Calculations on SrTa₂O₆ [P4/mmm] with r²SCAN yield a m_e* of 0.45 m₀.
With r²SCAN, we obtain for NaLiPtF6 [P-31c] a m_e* of 11.00 m₀.
Calculations on Na₃In₃TeS₈ [R3̄m] with r²SCAN yield a m_e* of 0.47 m₀.
Calculations on MgZrO₃ [R3̄] with r²SCAN yield a m_e* of 3.60 m₀.
With r²SCAN+rVV10, we obtain for C₁₂H₈O₁₄Sr₂ [P1̄] a m_e* of 7.10 m₀.
With r²SCAN, we obtain for Rb₂Ga₂O(BO₃)₂ [P2₁/c] a m_e* of 0.49 m₀.
Calculations on C₁₀H₁₃NO [P2₁] with r²SCAN+rVV10 yield a m_e* of 6.20 m₀.
With r²SCAN, we obtain for Pb₂TiGeO₆ [P4mm] a m_e* of 1.50 m₀.